Computed values

[DFT-PBE] R-Nb2O5, +2% uniaxial strain along [100]: hole mass (harmonic mean over directions) = 1.962 m_e
[PET-OMAD-S (machine-learned potential)] ordered In0.5Al0.5As0.5Sb0.5 (space group Pmm2, No. 25), +3% biaxial strain in the (100) plane: volume = 29.4 Å³ per atom
[DFT-PBEsol] ordered MoAs0.5P0.5 (space group P-6m2, No. 187): resistivity times mean free path, ρλ (mean over directions) = 11.21 10⁻¹⁶ Ω m², resistivity times mean free path, ρλ (in the basal plane) = 12.83 10⁻¹⁶ Ω m², resistivity times mean free path, ρλ (along c) = 8.951 10⁻¹⁶ Ω m², Poisson's ratio (Hill average) = 0.255, longitudinal speed of sound in a polycrystal = 6.880 km/s, transverse speed of sound in a polycrystal = 3.947 km/s
[PBE+U] HMnO2 (space group Pnma, No. 62), started as Pnma (remark: not the ground state): net moment = 1.00 μB per atom
[DFT-r2SCAN] PbCuS2 (space group P4/mmm): density of states within about 0.2 eV of the Fermi level = 0.554 states/eV per atom, mean Fermi velocity = 5.037 10⁵ m/s
[revPBE+D3(BJ)] In5P4Sb (space group I-4m2), +2% uniaxial strain along [100], other dimensions held (remark: doubtful: the gap is so narrow that the bands may be crossed or inverted): theoretical smallest direct gap = 0.099 eV
[DFT-PBE] ordered BaZr0.5Ti0.5O3 (space group Amm2, No. 38): longest distance from Ti to its first shell of neighbours = 1.975 Å
[DFT-PBE] ordered KCl0.25Br0.75 (space group Cmmm, No. 65): mean electron mass = 0.36 electron masses
[HSEsol] LiCuO (space group Cmme, No. 67): theoretical band gap = 2.34 eV
[DFT-PBE] Ba4PbTi5O15 (space group P4/mmm, No. 123), +0.75% biaxial strain in the (001) plane: energy relative to the unstrained cell = 1.273 meV/atom, mean in-plane stress, positive in tension = 2.236 GPa
[rev-vdW-DF2] Ge2InGaTe5 (space group P3m1), +2.25% biaxial strain in the (0001) plane: theoretical band gap = 0.00 eV
[HSE06@PBE] ordered Mg0.375Zn0.625O (space group Pm, No. 6): theoretical smallest direct gap = 3.403 eV